Simulation summary

C-containing Σ = 17 (530)[001] symmetrical tilt boundary in BCC Mo, interstitial, 3.46 solute atoms per nm²
functional: PBEsol + Landauer transport
remark: the same calculation in r2SCAN missed its lab check on pure metals' clean boundaries; the solute changed the boundary's structure; may not be converged
specific resistance added to the clean boundary's: -0.015 fΩ m²
specific resistance: 0.796 fΩ m²
mean electron reflection probability: 49.6 %
Landauer conductance per area: 0.6231 ×10¹⁵ S/m²